DFT results

Q: What does r2SCAN give for In3Al3N5P (P3m1, No. 156) ((0001) plane strained biaxially by +0.8%)?
A: The relative change in the (0001) interplanar spacing is -0.605 %.

Task: estimate the r2SCAN result for HfZrNbN3 (P3m1) (+1.6% biaxial strain in the (0001) plane).
Answer: relative change in the (0001) interplanar spacing -1.442 %

Q: What does PBEsol give for YSi2 (P6/mmm) (+3% biaxial strain in the (0001) plane)?
A: The relative change in the (0001) interplanar spacing is -2.106 %.

Task: estimate the PBEsol result for YLuAl2O6 (P-3m1, No. 164) ((0001) plane strained biaxially by -3.6%).
Answer: relative change in the (0001) interplanar spacing 3.850 %

Q: What does PBE+D3(BJ) give for 2H-PbI2 ((0001) plane strained biaxially by -0.75%)?
A: The relative change in the (0001) interplanar spacing is 0.751 %.

Task: estimate the PBEsol result for Sc2GaN3 (P-3m1, No. 164) ((0001) plane strained biaxially by +1%).
Answer: relative change in the (0001) interplanar spacing -0.477 %

Q: What does PBE+D3(BJ) give for TiMoS4 (P-6m2, No. 187) ((0001) plane strained biaxially by -4.5%)?
A: The relative change in the (0001) interplanar spacing is 1.563 %.

Q: What does PBEsol give for MgInAlO4 (R3m, No. 160) ((0001) plane strained biaxially by +0.8%)?
A: The relative change in the (0001) interplanar spacing is -0.682 %.

Task: estimate the PBEsol result for Yb2RbTlS2Se2 (R3m) (-2.4% biaxial strain in the (0001) plane).
Answer: relative change in the (0001) interplanar spacing 2.234 %

Task: estimate the r²SCAN+D3(BJ) result for 2H-WSSe ((0001) plane strained biaxially by -1%).
Answer: relative change in the (0001) interplanar spacing 0.408 %

Q: What does rev-vdW-DF2 give for TiMoTe4 (P-6m2) (-3% biaxial strain in the (0001) plane)?
A: The relative change in the (0001) interplanar spacing is 2.815 %.

Q: What does PBE+D3(BJ) give for VSnS2Se2 (P3m1, No. 156) ((0001) plane strained biaxially by +0.75%)?
A: The relative change in the (0001) interplanar spacing is -0.532 %.

Task: estimate the PBE result for BaZnO2 (P3121, No. 152) ((0001) plane strained biaxially by +1.5%).
Answer: relative change in the (0001) interplanar spacing -1.469 %

Q: What does PBE give for CdZnSn2O6 (R3, No. 146) ((0001) plane strained biaxially by -1%)?
A: The relative change in the (0001) interplanar spacing is 0.927 %.

Task: estimate the PBEsol result for Sc2InAl2N5 (R-3m, No. 166) ((0001) plane strained biaxially by +1.5%).
Answer: relative change in the (0001) interplanar spacing -0.597 %

Task: estimate the PBE+D3(BJ) result for CdI2-type SnSe2 ((0001) plane strained biaxially by -0.5%).
Answer: relative change in the (0001) interplanar spacing 0.564 %

Q: What does PBE+D3(BJ) give for Ta3NbS7Se (P3m1, No. 156) ((0001) plane strained biaxially by +3%)?
A: The relative change in the (0001) interplanar spacing is -1.407 %.

Task: estimate the PBE result for R8 Ge ((0001) plane strained biaxially by +1.6%).
Answer: relative change in the (0001) interplanar spacing -0.973 %

Q: What does PBEsol give for Ge3Si3N8 (P-6) (+2% biaxial strain in the (0001) plane)?
A: The relative change in the (0001) interplanar spacing is -0.771 %.

Task: estimate the PBEsol result for CdHgZnS3 (P3m1) (-1.2% biaxial strain in the (0001) plane).
Answer: relative change in the (0001) interplanar spacing 1.001 %

Q: What does PBEsol give for Hg3Zn3S5Se (P3m1) (+1% biaxial strain in the (0001) plane)?
A: The relative change in the (0001) interplanar spacing is -0.722 %.

Q: What does PBE give for NiMoAl10 (P312) (-1% biaxial strain in the (0001) plane)?
A: The relative change in the (0001) interplanar spacing is 1.023 %.

Task: estimate the PBE result for hexagonal WC ((0001) plane strained biaxially by +1%).
Answer: relative change in the (0001) interplanar spacing -0.349 %

Task: estimate the PBE+D3(BJ) result for Hf2SSe2Te (P3m1, No. 156) ((0001) plane strained biaxially by -1.2%).
Answer: relative change in the (0001) interplanar spacing 0.486 %

Q: What does rev-vdW-DF2 give for YGe2SbTe5 (P3m1, No. 156) ((0001) plane strained biaxially by -0.75%)?
A: The relative change in the (0001) interplanar spacing is 0.570 %.

Q: What does PBE give for Rb2Sn2O3 (R-3m, No. 166) ((0001) plane strained biaxially by +0.5%)?
A: The relative change in the (0001) interplanar spacing is -0.117 %.

Q: What does PBEsol give for Na3LiCl3I (R3m, No. 160) ((0001) plane strained biaxially by +2%)?
A: The relative change in the (0001) interplanar spacing is -1.647 %.

Task: estimate the PBEsol result for LaRh3Ga2 (P6/mmm) (-1% biaxial strain in the (0001) plane).
Answer: relative change in the (0001) interplanar spacing 0.871 %

Task: estimate the rev-vdW-DF2 result for SnSb2Te4 (R-3m, No. 166) ((0001) plane strained biaxially by +1.6%).
Answer: relative change in the (0001) interplanar spacing -1.793 %

Q: What does r2SCAN give for Cd4SSeTe2 (P3m1, No. 156) ((0001) plane strained biaxially by +0.75%)?
A: The relative change in the (0001) interplanar spacing is -0.656 %.

Q: What does r2SCAN give for Al4HfZrC5 (R3m, No. 160) ((0001) plane strained biaxially by -2%)?
A: The relative change in the (0001) interplanar spacing is 0.826 %.

Task: estimate the PBE result for EuZn2CSe (P3m1, No. 156) ((0001) plane strained biaxially by -2%).
Answer: relative change in the (0001) interplanar spacing 1.431 %